First-principles data

With RPBE//rev-vdW-DF2, we obtain for Ru(CH3)Cp(CO)2 adsorbed on Ru(0001) precovered with 1.9 (Cp) per nm² (1.59 nm² cell) (remark: the same calculation in rev-vdW-DF2 missed its lab check on clean surfaces) an E_ad (negative = bound) of 0.12 eV.